## reaction TaHF3(g) → TaHF2(g) + F(g)
B2GP-PLYP-D3(BJ)//ωB97X-D3(BJ) results
remark: not checked against measurements; a ground state's spin is unsure
energy required to break the bond at T = 0 K: 6.02 eV

## the gas-phase dissociation TeH(SiH3) → TeH + SiH3
r²SCAN-D4//ωB97X-D3(BJ) results
remark: not checked against measurements
energy required to break the bond at T = 0 K: 2.52 eV

## gas-phase dissociation MoCpBr → MoBr + Cp
ωB97M-V//ωB97X-D3(BJ) results
remark: not checked against measurements
energy required to break the bond at T = 0 K: 3.78 eV

## the gas-phase dissociation MgI(OH) → Mg(OH) + I
B2GP-PLYP-D3(BJ)//ωB97X-D3(BJ) results
remark: not checked against measurements
energy required to break the bond at T = 0 K: 3.42 eV

## Mo–O bond in gas-phase MoO
r²SCAN-D4//ωB97X-D3(BJ) results
remark: not checked against measurements
energy required to break the bond at T = 0 K: 5.34 eV

## the gas-phase dissociation tmeda → (CH3)2NCH2CH2 + NMe2, parent molecule: tetramethylethylenediamine
PBE0-D3(BJ)//ωB97X-D3(BJ) results
remark: not checked against measurements
energy required to break the bond at T = 0 K: 3.10 eV

## gas-phase Ru(CO)4(N2) fragmentation yielding Ru(CO)4 and N2
ωB97M-V//ωB97X-D3(BJ) results
remark: not checked against measurements
energy required to break the bond at T = 0 K: 0.30 eV

## the gas-phase dissociation Mo(iPrCp)2H2 → Mo(iPrCp)2H + H
ωB97M-V//ωB97X-D3(BJ) results
remark: not checked against measurements
energy required to break the bond at T = 0 K: 2.78 eV